Computed values

| crystal | symmetry | functional | rigidity modulus [GPa] | Young's modulus [GPa] |
|---|---|---|---|---|
| intermetallic ZrCu2Cd | Fm-3m, #225 | r2SCAN meta-GGA | 58 | 151 |
| intermetallic ZrPdAl | P-62m, #189 | r2SCAN meta-GGA | 63 | 164 |
| LiCrGe2O6 | R3 | r2SCAN meta-GGA | 113 | 285 |
| dibasic lead sulfate (Pb3O2(SO4)) | P2_1/m, #11 | r²SCAN+rVV10 | 18 | 48 |